DFT results

When Ag on Si's site next to interstitial H in diamond cubic Si (Fd-3m) (charge -1, spin 1/2, about Cs symmetry, nucleus: Si with 4 Si at 2.35 to 2.36 Å, 3.8 Å from the atom with the most spin, mean of 2 alike, the lower in axial coupling's size of 2 such) is calculated with DFT-HSE06 (remark: not fully relaxed; the isotropic part lacks core polarization), the smallest-magnitude principal value of the ²⁹Si hyperfine tensor is -10.1 MHz, the ²⁹Si A-tensor principal component of second-largest magnitude is -10.4 MHz and the ²⁹Si principal hyperfine coupling constant of largest magnitude is -16.2 MHz.